Calculated properties

Q: What does LAK on r²SCAN geometries give for a Zn atom (neighbours O at 1.89, 1.96, 1.96 and 2.07 Å; nearest metal Ga at 2.99 Å; 5.54 Å from the defect) at an O vacancy holding one H (charge 0; as H on metal; the missing O was bonded to 2 In and 1 Zn; nearest metals Zn at 1.7 Å, In at 2.3 Å, In at 2.4 Å, Ga at 3.2 Å and Ga at 3.7 Å) in amorphous InGaZnO4 of low density (4.75 g/cm³) (remark: a learned potential made the glass; this form is never the stable one in HSE06)?
A: The s contribution to the local spin moment in the PAW sphere is 0.003 electrons, the p-electron spin moment of the atom within its PAW sphere is 0.003 electrons and the atomic d spin population ρ<sub>d</sub> within the PAW radius is 0.003 electrons.